When AgAlTeSe [I212121] (wavelength: 589) is calculated with HSE06 with independent particles, at long wavelengths, the independent-particle refractive index n(λ → ∞) from the HSE06 band structure is 2.51 and the long-wavelength birefringence in the independent-particle approximation with HSE06 bands is 0.038.